When InGa2BAs3P (space group Cm) is calculated with vdW-DF2 (remark: doubtful: it includes the strain energy of another functional's geometry), the mixing energy relative to InGa2BAs4 and InGa2BP4 in the Cm structure is 9.729 meV atom⁻¹. We ran MS1 on monoclinic InGa2BAs2P2 (space group Cm) and found that its mixing energy relative to InGa2BAs4 and InGa2BP4 in the Cm structure is -3.199 meV atom⁻¹. We ran MS1 on monoclinic InGa2BAsP3 (space group Cm) and found that its mixing energy relative to InGa2BAs4 and InGa2BP4 in the Cm structure is 33.85 meV atom⁻¹.